Simulation summary

CH3CHCH adsorbed on Ru(10-11)
functional: RPBE//rev-vdW-DF2
remark: the same calculation in rev-vdW-DF2 missed its lab check
formation energy relative to CH4(g) and H2(g): 2.62 eV

ring-closed CCCHCHCH adsorbed on the aluminum-terminated (110) face of Al3Ta
functional: r2SCAN+rVV10//rev-vdW-DF2
remark: the same calculation in rev-vdW-DF2 missed its lab check
formation energy relative to CH4(g) and H2(g): 7.05 eV

CHC/Mo(110)
functional: RPBE//rev-vdW-DF2
remark: the same calculation in rev-vdW-DF2 missed its lab check
formation energy relative to CH4(g) and H2(g): 1.72 eV

atomic N adsorbed on Al-terminated θ-CuAl2(001)
functional: RPBE//rev-vdW-DF2
remark: the same calculation in rev-vdW-DF2 missed its lab check
formation energy relative to NH3(g) and H2(g): -0.34 eV

interstitial molecular N2 in amorphous In-Ga-Zn-O with In:Ga:Zn of 1:3:2, next to a void, where at charge 0 it settles as molecular N2, both N atoms lacking metal bonds, Fermi level at the bottom of the conduction band, N2 gas as the reference state
functional: DD-PBE0
remark: a learned potential made the glass; not checked against measurements; without dispersion; one site in one model
E^f (q = 0): 1.37 eV

CCHC adsorbed on Rh(111) already carrying 4.0 I adatoms per square nanometre, simulation cell of 1.01 nm² in the surface plane
functional: optB88-vdW//rev-vdW-DF2
remark: the same calculation in rev-vdW-DF2 missed its lab check on clean surfaces
formation energy relative to CH4(g) and H2(g): 4.55 eV
ΔΔE_ads vs. clean surface (positive = weaker binding): 0.55 eV

CCN adsorbate on NbSi2(10-12), Si-terminated
functional: rev-vdW-DF2
remark: this method missed its lab check; the surface itself rearranges
formation energy relative to CH4(g), NH3(g) and H2(g): 2.96 eV

SiH2I adsorbed on Si-terminated PtSi(011) (axes b < a < c) precovered with 3.8 CH2CHCH2 per nm², simulation cell of 1.58 nm² in the surface plane
functional: r2SCAN+rVV10//rev-vdW-DF2
remark: the same calculation in rev-vdW-DF2 missed its lab check on clean surfaces
formation energy relative to SiH4(g), HI(g) and H2(g): -1.37 eV
ΔΔE_ads vs. clean surface (positive = weaker binding): 0.61 eV

BHBr/W(110)
functional: optB88-vdW//rev-vdW-DF2
remark: the same calculation in rev-vdW-DF2 missed its lab check
formation energy relative to BH3(g), HBr(g) and H2(g): -3.08 eV

SiH3SiH2 adsorbed on Cu(111)
functional: rev-vdW-DF2
remark: this method missed its lab check
formation energy relative to SiH4(g) and H2(g): -0.81 eV

CH3CH(CH3)NCHC adsorbed on Si-terminated CoSi2(111)
functional: r2SCAN+rVV10//rev-vdW-DF2
remark: the same calculation in rev-vdW-DF2 missed its lab check
formation energy relative to CH4(g), NH3(g) and H2(g): 4.97 eV

a-Ga-Zn-O (Ga:Zn = 1:5) containing an Cl_i defect, three-coordinate chloride site when q = -1, r(Zn–Cl) = 2.33, 2.46 and 2.58 Å, E_C − E_F = 0, ½Cl2 reference state
functional: HISS
remark: a learned potential made the glass; not checked against measurements; one site in one model; includes a lasting rearrangement of the glass
E^f (q = -1): -1.49 eV

oxygen interstitial defect in amorphous In-Ga-Zn oxide of metal composition In:Ga:Zn = 4:2:3, at a site where it rests at charge 0 as a peroxide ion, with O bonded to In at 2.12 Å, In at 2.20 Å, In at 2.55 Å, and O bonded to Zn at 1.94 Å, In at 2.18 Å, Ga at 2.23 Å, Fermi level at the conduction band minimum, against ½O2
functional: DD-PBE0
remark: a learned potential made the glass; not checked against measurements, and a related check on crystals missed; one site in one model; includes a lasting rearrangement of the glass
E^f (q = -2): -1.53 eV

CHNH2 adsorbate on the Al/Ir-terminated IrAl(110) facet
functional: r2SCAN+rVV10//rev-vdW-DF2
remark: the same calculation in rev-vdW-DF2 missed its lab check
formation energy relative to CH4(g), NH3(g) and H2(g): 0.72 eV

H_i in the interfacial region of Si4O5N2 on Si(001), 2.5 Å into the Si from interface 2, bonded to 2 Si at charge +1, bonded to 1 Si at charge -1, Fermi level at the VBM of Si, against H2 molecules
functional: HISS
remark: one site in one model; its depth differs with its charge; not checked against measurements
defect formation energy E_f for q = +1: 0.32 eV
defect formation energy E_f for q = -1: 2.29 eV

Ta(CH3O)(ads) on nitrogen-terminated ε-TaN(10-11)
functional: rev-vdW-DF2
remark: this method missed its lab check
formation energy w.r.t. Ta(s) + CH4(g) + H2O(g) + H2(g): -0.05 eV

amorphous InGaZnO4 with one O atom replaced by N, O site with bonds to Ga (1.83, 1.85 Å) and Zn (1.96 Å) before defect formation, ε_F at the CBM, μ = ½E(N2) and ½E(O2)
functional: DD-PBE0
remark: a learned potential made the glass; not checked against measurements, and a related check on crystals missed; one site in one model
E^f (q = +1): 6.35 eV
E^f (q = -1): 3.64 eV

SiBrCl2 adsorbed on Si-terminated t-WSi2(112)
functional: optB88-vdW//rev-vdW-DF2
remark: the same calculation in rev-vdW-DF2 missed its lab check; some starts fell apart, so it may be short-lived
reaction energy of formation from gaseous HCl, SiH4, HBr and H2: -3.72 eV

cyclo[CCCH2CH2CHCCH2CH] surface species on iridium (211)
functional: rev-vdW-DF2
remark: this method missed its lab check
formation energy relative to CH4(g) and H2(g): 6.05 eV

CH3CH adsorbate on the Co/Si-terminated CoSi(100) facet
functional: r2SCAN+rVV10//rev-vdW-DF2
remark: the same calculation in rev-vdW-DF2 missed its lab check; the slab's lower magnetic state isn't used
formation energy relative to CH4(g) and H2(g): 1.29 eV

Ti(CH3)Cp2 adsorbed on Si-terminated C54-TiSi2(111)
functional: optB88-vdW//rev-vdW-DF2
remark: the same calculation in rev-vdW-DF2 missed its lab check; some starts fell apart, so it may be short-lived
formation energy referenced to solid Ti and gas-phase CH4 and H2: 9.43 eV

PO/Pt(111)
functional: optB88-vdW//rev-vdW-DF2
remark: the same calculation in rev-vdW-DF2 missed its lab check
formation energy relative to H2O(g), PH3(g) and H2(g): -2.28 eV

CH2CCC adsorbed on Ni/Si-terminated NiSi(111)
functional: optB88-vdW//rev-vdW-DF2
remark: the same calculation in rev-vdW-DF2 missed its lab check
formation energy relative to CH4(g) and H2(g): 4.98 eV

F on O's site in amorphous In-Ga-Zn oxide (In:Ga:Zn = 3:1:1), at an O site originally bonded to Ga at 1.83 Å, In at 2.07 Å, In at 2.20 Å, Fermi level at the conduction band minimum, against ½F2 and ½O2
functional: HSE06 (relaxed in HSE06)
remark: a learned potential made the glass; not checked against measurements; one site in one model
E^f (q = +1): -1.08 eV